According to transition-state theory on optB88-vdW//r2SCAN+rVV10, the reaction O-H* + Hf(NMe2)4 → O-Hf(NMe2)3* + HNMe2 (Hf(NMe2)4 = tetrakis(dimethylamido)hafnium) at a full inhibitor layer of benzoic acid (bound by PhCOOH + OH* → C7H5O2* + H2O; 5.0 per nm²), less one molecule per cell, on amorphous HfO2 with 6.7 OH per nm² (1.19 nm² cell, gas at 10 Pa) (remark: not checked against measurements; a higher saddle may lie on the way; a surface atom is drawn up, over an unknown barrier; an unconfirmed saddle; one patch of a glass that a learned potential made; the inhibitors move aside, over an unknown barrier; with estimated vibrations) has a log10 of the first-order rate constant for reaction of the adsorbed species, in s⁻¹, at 250 °C of -16.0. At the transition-state theory on HSE06-D3(BJ)//r2SCAN+rVV10 level, the reaction O-H* + AlH3(NMe3) → O-AlH2(NMe3)* + H2 (AlH3(NMe3) = trihydrido(trimethylamine)aluminium) at a full inhibitor layer of (dimethylamino)trimethylsilane (bound by SiMe3(NMe2) + H* → SiC3H9* + C2H7N; 2.8 per nm²) on a-SiO2 (4.1 OH/nm²) (10 Pa gas pressure, 1.45 nm² cell) (remark: not checked against measurements; one patch of a glass that a learned potential made; the slab has a lower form; with estimated vibrations) shows a log10 of the first-order rate constant for reaction of the adsorbed species, in s⁻¹, at 250 °C of -0.1. According to transition-state theory on rev-vdW-DF2//r2SCAN+rVV10, the reaction [C4H11O3Si]H* + Ru(EtCp)2 → [C4H11O3Si]Ru(EtCp)* + EtCpH (Ru(EtCp)2 = bis(ethylcyclopentadienyl)ruthenium) at a full inhibitor layer of butyltrihydroxysilane (bound by Si(nBu)(OH)3 → SiC4H11O3* + ½ H2; 5.1 per nm²) on clean Ru(0001) (10 Pa gas pressure, 1.57 nm² cell) (remark: not checked against measurements; from a constrained structure, not a true saddle; with estimated vibrations) has a log10 of the first-order rate constant for reaction of the adsorbed species, in s⁻¹, at 250 °C of -34.3. At the transition-state theory on rev-vdW-DF2//r2SCAN+rVV10 level, the reaction [C6H6N]* + MoF6 → F* + [C6H6N]MoF5* at a full inhibitor layer of aniline (bound by aniline → C6H6N* + ½ H2; 2.6 per nm²) on bare Mo(110) (1.54 nm² cell, gas at 10 Pa) (remark: not checked against measurements; each molecule is taken to wait as the bound ion; the adsorbed precursor is ionized, so this holds only at about one per cell; with estimated vibrations) shows a log10 of the first-order rate constant for reaction of the adsorbed species, in s⁻¹, at 400 °C of 5.7. According to transition-state theory on optB88-vdW//r2SCAN+rVV10, the reaction Si(OH)(OtBu)3 → Si(OtBu)3* + OH* (Si(OH)(OtBu)3 = tris(tert-butoxy)(hydroxy)silane) at a full inhibitor layer of butanethiol (bound by BuSH → C4H9S* + ½ H2; 6.1 per nm²), less one molecule per cell, on clean W(110) (10 Pa gas pressure, 1.48 nm² cell) (remark: not checked against measurements; a surface atom is drawn up, over an unknown barrier; from a constrained structure, not a true saddle; its electronic state is in doubt; the reference layer relaxed to a lower form; with estimated vibrations) has a log10 of the first-order rate constant for reaction of the adsorbed species, in s⁻¹, at 250 °C of -57.7. At the transition-state theory on ωB97M-V//r2SCAN+rVV10 level, the reaction N-H* + Hf(MeCp)2Me(OMe) → N-Hf(MeCp)2Me* + MeOH (Hf(MeCp)2Me(OMe) = methoxo(methyl)bis(methylcyclopentadienyl)hafnium) on amorphous Si2N2O (1.7 NH2/nm², 3.4 OH/nm², 3.4 NH/nm²) (10 Pa gas pressure, 1.18 nm² cell) (remark: r2SCAN+rVV10 missed its lab check on sticking probabilities; its edge-sharing tetrahedra may be unusually reactive; one patch of a glass that a learned potential made; the slab has a lower form; with estimated vibrations) shows a log10 of the first-order rate constant for reaction of the adsorbed species, in s⁻¹, at 250 °C of -1.8. According to transition-state theory on HSE06-D3(BJ)//r2SCAN+rVV10, the reaction MoCl5 → MoCl4* + Cl* at a full inhibitor layer of (dimethylamino)trimethylsilane (bound by SiMe3(NMe2) + H* → SiC3H9* + C2H7N; 2.7 per nm²) on a-MoO3 with 4.1 OH/nm² (Mo native oxide model) (10 Pa gas pressure, 1.46 nm² cell) (remark: not checked against measurements; from a constrained structure, not a true saddle; its electronic state is in doubt; may be too low, as electrons probably enter the slab's coarsely sampled conduction band; one patch of a glass that a learned potential made; with estimated vibrations) has a log10 of the first-order rate constant for reaction of the adsorbed species, in s⁻¹, at 400 °C of 8.5. According to transition-state theory on HSE06-D3(BJ)//r2SCAN+rVV10, the reaction N-[C6H12BO2]* + Hf(NMe2)4 → N-Hf(NMe2)3* + [C6H12BO2]NMe2 (Hf(NMe2)4 = tetrakis(dimethylamido)hafnium) at a full inhibitor layer of pinacolborane (bound by HBpin + H* → BC6H12O2* + H2; 1.7 per nm²) on amorphous Si3N4 with surface densities of 4.3 NH2 and 4.3 NH per nm² (10 Pa gas pressure, 1.16 nm² cell) (remark: not checked against measurements; its edge-sharing tetrahedra may be unusually reactive; one patch of a glass that a learned potential made; the slab has a lower form; with estimated vibrations) has a log10 of the first-order rate constant for reaction of the adsorbed species, in s⁻¹, at 250 °C of -15.3. According to transition-state theory on ωB97M-V//r2SCAN+rVV10, the reaction MoF6 → MoF5* + F* on GaN(0001) with three OH and one H2O per four surface Ga atoms (10 Pa gas pressure, 1.05 nm² cell) (remark: r2SCAN+rVV10 missed its lab check on sticking probabilities; includes a surface proton's move; other bonds change too; the polar slab has an unscreened field; the saddle may be that of another motion; the slab has a lower form; with estimated vibrations) has a log10 of the first-order rate constant for reaction of the adsorbed species, in s⁻¹, at 250 °C of 1.1. According to transition-state theory on optB88-vdW//r2SCAN+rVV10, the reaction InMe3 → InMe2* + Me* (InMe3 = trimethylindium) at a full inhibitor layer of butanethiol (bound by BuSH → C4H9S* + ½ H2; 5.6 per nm²), less one molecule per cell, on pristine (100) surface of TiN (10 Pa gas pressure, 1.78 nm² cell) (remark: not checked against measurements; from a constrained structure, not a true saddle; its electronic state is in doubt; the inhibitors move aside, over an unknown barrier; the reference layer relaxed to a lower form; the top may be a constrained point on the way into the layer; with estimated vibrations) has a log10 of the first-order rate constant for reaction of the adsorbed species, in s⁻¹, at 250 °C of 1.4. At the transition-state theory on HSE06-D3(BJ)//r2SCAN+rVV10 level, the reaction O-H* + MoO2Cl2 → O-MoO2Cl* + HCl at a full inhibitor layer of (dimethylamino)dimethyl(octyl)silane (bound by SiMe2(nOct)(NMe2) + H* → SiC10H23* + C2H7N; 2.7 per nm²), less one molecule per cell, on amorphous Al2O3 with 7.2 OH per nm² (1.11 nm² cell, gas at 10 Pa) (remark: not checked against measurements; from a constrained structure, not a true saddle; one patch of a glass that a learned potential made; the slab has a lower form; the top may be a constrained point on the way into the layer; with estimated vibrations) shows a log10 of the first-order rate constant for reaction of the adsorbed species, in s⁻¹, at 400 °C of 10.6 and a log10 of the reaction probability at 400 °C of -2.1. According to transition-state theory on rev-vdW-DF2//r2SCAN+rVV10, the reaction [C6H6N]* + MoCl5 → Cl* + [C6H6N]MoCl4 at a full inhibitor layer of aniline (bound by aniline → C6H6N* + H*; 3.6 per nm²) on CoSi2(111) (bare, Si-Co-Si termination) (10 Pa gas pressure, 1.10 nm² cell) (remark: not checked against measurements; an unconfirmed saddle; the adsorbed precursor is ionized, so this holds only at about one per cell; with estimated vibrations) has a log10 of the first-order rate constant for reaction of the adsorbed species, in s⁻¹, at 400 °C of -2.3.